amorphous 82.6SiO2·8.7Al2O3·8.7CaO
functional: r²SCAN with HSE06's shift
remark: a learned potential made the glass
calculated Tauc optical gap: 7.02 eV
n (λ = 633 nm): 1.519

amorphous 76.5HfO2·23.5Nb2O5
functional: r²SCAN+rVV10
remark: a learned potential made the glass
volumetric mass density: 7.280 g cm⁻³
elastic modulus: 120 GPa
average cation coordination: 6.21
bond length (mean): 2.063 Å
per-atom formation energy: -3.36 eV per atom

amorphous 42.9B2O3·31.4MgO·25.7SiO2
functional: r²SCAN with HSE06's shift
remark: a learned potential made the glass
calculated Tauc optical gap: 6.97 eV
n (λ = 633 nm): 1.509

amorphous Si25Ti13Al5Te57 oxide
functional: r2SCAN
remark: a learned potential made the glass
static k value: 13.9

amorphous 67Ta2O5·33La2O3
functional: r²SCAN+rVV10
remark: a learned potential made the glass
volumetric mass density: 7.243 g cm⁻³
elastic modulus: 79.9 GPa
average cation coordination: 6.23
bond length (mean): 2.178 Å
per-atom formation energy: -3.29 eV per atom

amorphous Ge44Sb17Se39
functional: r²SCAN+rVV10
remark: a learned potential made the glass
volumetric mass density: 5.072 g cm⁻³
elastic modulus: 36.0 GPa
⟨CN⟩: 3.09
bond length (mean): 2.536 Å
per-atom formation energy: -0.0540 eV per atom

amorphous La0.77Zr0.23O1.497N0.079
functional: r²SCAN with HSE06's shift
remark: a learned potential made the glass
calculated Tauc optical gap: 4.11 eV
n (λ = 633 nm): 2.139

amorphous Al61Hf39 oxide
functional: r2SCAN
remark: a learned potential made the glass
static k value: 12.7

amorphous Si89B11 (density 2.267 g/cm³)
functional: r²SCAN+rVV10
remark: a learned potential made the glass
elastic modulus: 115 GPa
bond length (mean): 2.298 Å
per-atom formation energy: 0.312 eV per atom
p: -1.8 GPa

amorphous Ge19As15S66
functional: r²SCAN+rVV10
remark: a learned potential made the glass
volumetric mass density: 2.760 g cm⁻³
elastic modulus: 12.9 GPa
⟨CN⟩: 2.53
bond length (mean): 2.244 Å
per-atom formation energy: -0.197 eV per atom

amorphous 73.4SiO2·26.6Y2O3
functional: HSE06
remark: a learned potential made the glass
calculated band gap (tail states included): 5.80 eV

amorphous Ge25Ga12Se63
functional: r²SCAN with HSE06's shift
remark: a learned potential made the glass
n (λ = 1550 nm): 2.573

amorphous In39Ga35Zn26 oxide
functional: r²SCAN with HSE06's shift
remark: a learned potential made the glass
n (λ = 633 nm): 2.067

amorphous 68.4HfO2·24.3La2O3·7.2Al2O3
functional: r²SCAN+rVV10
remark: a learned potential made the glass
volumetric mass density: 7.519 g cm⁻³
elastic modulus: 112 GPa
average cation coordination: 6.32
bond length (mean): 2.245 Å
per-atom formation energy: -3.71 eV per atom

amorphous Zr0.57Hf0.43O1.021N0.653
functional: r²SCAN+rVV10
remark: a learned potential made the glass
volumetric mass density: 7.486 g cm⁻³
elastic modulus: 153 GPa
average cation coordination: 6.04
bond length (mean): 2.148 Å
per-atom formation energy: -2.87 eV per atom

amorphous Ga8Se92
functional: r²SCAN with HSE06's shift
remark: a learned potential made the glass
n (λ = 1550 nm): 2.673

amorphous Si81Sr19 oxide
functional: r²SCAN+rVV10
remark: a learned potential made the glass
volumetric mass density: 2.789 g cm⁻³
elastic modulus: 64.6 GPa
average cation coordination: 4.50
bond length (mean): 1.904 Å
per-atom formation energy: -3.05 eV per atom

amorphous Si62Mg26La12 oxide
functional: HSE06
remark: a learned potential made the glass
calculated band gap (tail states included): 5.71 eV

amorphous 65.8SnO2·20.8In2O3·7.4Ga2O3·6Al2O3
functional: r²SCAN with HSE06's shift
remark: a learned potential made the glass
n (λ = 633 nm): 2.037

amorphous 57.5Ta2O5·26.8TiO2·15.7SiO2
functional: r2SCAN
remark: a learned potential made the glass
static k value: 18.1

amorphous 53.8B2O3·46.2MgO
functional: r²SCAN with HSE06's shift
remark: a learned potential made the glass
calculated Tauc optical gap: 6.89 eV
n (λ = 633 nm): 1.548

amorphous 89Al2O3·11La2O3
functional: r2SCAN
remark: a learned potential made the glass
static k value: 11.2

amorphous Ni73Al5Si22
functional: r2SCAN
remark: a learned potential made the glass
volumetric mass density: 7.651 g cm⁻³
⟨CN⟩: 12.0
bond length (mean): 2.473 Å
per-atom formation energy: -0.340 eV per atom

amorphous Ge46As17Te24Se13
functional: r²SCAN with HSE06's shift
remark: a learned potential made the glass
n (λ = 1550 nm): 4.373

amorphous 71SnO2·20.6Ga2O3·8.4In2O3
functional: r2SCAN
remark: a learned potential made the glass
static k value: 12.9

amorphous Al0.34Y0.34Si0.32O0.992N0.446
functional: r²SCAN with HSE06's shift
remark: a learned potential made the glass
calculated Tauc optical gap: 4.70 eV
n (λ = 633 nm): 1.885

amorphous Sn56In39Si5 oxide
functional: r²SCAN with HSE06's shift
remark: a learned potential made the glass
n (λ = 633 nm): 2.066

amorphous Si0.75B0.25O0.805N0.714
functional: r²SCAN with HSE06's shift
remark: a learned potential made the glass
calculated Tauc optical gap: 5.48 eV
n (λ = 633 nm): 1.686

amorphous Hf0.9Al0.1O1.752N0.132
functional: r²SCAN with HSE06's shift
remark: a learned potential made the glass
calculated Tauc optical gap: 4.62 eV
n (λ = 633 nm): 2.123

amorphous Ga18Ge25As14Se43
functional: r²SCAN+rVV10
remark: a learned potential made the glass
volumetric mass density: 4.859 g cm⁻³
elastic modulus: 38.2 GPa
⟨CN⟩: 3.18
bond length (mean): 2.467 Å
per-atom formation energy: -0.264 eV per atom

amorphous 71HfO2·23.2La2O3·5.8Ta2O5
functional: r²SCAN with HSE06's shift
remark: a learned potential made the glass
calculated Tauc optical gap: 5.19 eV
n (λ = 633 nm): 2.085

amorphous 24.7Ga2O3·34.2ZnO·28.8SnO2·12.3In2O3
functional: r²SCAN+rVV10
remark: a learned potential made the glass
volumetric mass density: 6.046 g cm⁻³
elastic modulus: 115 GPa
average cation coordination: 5.05
bond length (mean): 2.018 Å
per-atom formation energy: -1.82 eV per atom